Calculated properties

At the DD-PBE0 on HSE06 geometries level, C<sub>N</sub>–C<sub>B</sub> in hexagonal boron nitride (at the measured lattice, charge +1, spin 1/2, about C2v symmetry) shows a net spin on all the B atoms of 0.03 electrons, a net spin on all the C atoms of 0.57 electrons and a net spin on all the N atoms of 0.40 electrons.

At the r2SCAN+rVV10 level, the removal of one surface atom as H2O(g) on initially bare tetragonal SrTiO3(001), SrO-ended, after adsorbing 5.0 HCl per nm² (1.21 nm² cell) (remark: not checked against measurements; a rebuilt layer, which a real surface needn't reach; an upper bound) shows a removal energy (at the easiest site found, with any ligands taken from the surface) of 1.90 eV.

According to r2SCAN+rVV10, the etch step (*O)3SiF + HF(g) + H2O(g) → (*O)2SiF2 + *OH + H2O(g) (HF breaking the Si-O back bond, with H2O as the proton's relay; biaxially strained by +4%) on hydroxylated low-cristobalite SiO<sub>2</sub>(101) with 4.9 non-geminal silanols per nm² (1.76 nm² cell) has a zero-point correction to the activation barrier (from the adsorbed state) of 0.02 eV, a zero-point correction to the transition-state energy (relative to the separated reactants) of 0.20 eV, a zero-point correction to the co-adsorption energy of both molecules before reaction of 0.18 eV and a zero-point correction to the reaction energy (from the separated reactants to the separated products) of 0.10 eV.

According to r2SCAN+rVV10, a top Ga atom (originally bonded to 3 N and 3 F) carrying 2 hfac (the surface has 2 F fewer) on GaN(0001), with three F for every four top Ga atoms (1.40 nm² cell) (remark: a state may be metastable; crowded by its periodic images; the polar slab has an unscreened field) has a Bader charge of the Ga atom of 2.17 e, a total Bader charge of the ligands of -1.33 e, an outward displacement of the Ga atom of 2.78 Å, a length of the Ga atom's shortest bond to the surface of 1.94 Å and a number of the Ga atom's remaining bonds to the surface of 3.

According to optB88-vdW//rev-vdW-DF2, the reaction Rh(EtCp)(chd)* → Rh(chd)* + (EtCp)* on Rh(211) precovered with 7.3 CO per nm² (1.78 nm² cell, chd: 1,3-cyclohexadiene) (remark: the same calculation in rev-vdW-DF2 missed its lab check on clean surfaces' barriers; the barrier may be far too high, as the path may not begin at the reactant's lowest pose; a lower path may have been missed) has an activation barrier from the adsorbed reactant of 1.86 eV and an energy of the transition state relative to the gas-phase reactant of -0.97 eV.

At the LAK on r2SCAN geometries level, a Zn atom (bonded to 4 O; to 5 O without the defect; 2.63 Å from the defect) at an O vacancy with one H 2.3 Å away (charge -1; as H on metal; the missing O was bonded to 1 In, 1 Ga and 1 Zn; the metals nearest to the vacant site are Ga at 1.6 Å, In at 1.8 Å, Zn at 2.6 Å, Zn at 2.9 Å and Ga at 3.4 Å) in amorphous 2:1:1 indium-gallium-zinc oxide (remark: such values missed their lab check; a learned potential made the glass; metals trap two of the electrons, and in HSE06 such forms are almost never as stable as charge +1) shows a quadrupole coupling C_Q of ⁶⁷Zn of 33.4 MHz.

At the r2SCAN meta-GGA level, a Ga atom (bonded to 4 O; 3.93 Å from the defect) at an O vacancy holding one H (charge -1; as H on metal; the missing O was bonded to 3 In and 1 Zn; nearest metals Zn at 2.1 Å, In at 2.3 Å, In at 2.5 Å, In at 2.5 Å and In at 2.8 Å) in amorphous InGaZnO4 of low density (5.53 g/cm³) (remark: not checked against measurements; a learned potential made the glass; it may ionize in a larger cell; metals trap two of the electrons, and in HSE06 such forms are almost never as stable as charge +1; without the cell's charged background, about 0.2 eV higher per unit of positive charge; with the core hole its sign may differ) shows an initial-state Ga 1s binding-energy shift (relative to its element's mean in the defect-free film) of 0.09 eV and an initial-state Ga 1s binding-energy shift (relative to the same atom without the defect) of -0.12 eV.

At the optB88-vdW//rev-vdW-DF2 level, CHCHCHCHCHC* → CHCCHCHCHC* + H* on Pt(111) (remark: not checked against measurements) shows a reaction energy (each species adsorbed separately) of -0.20 eV.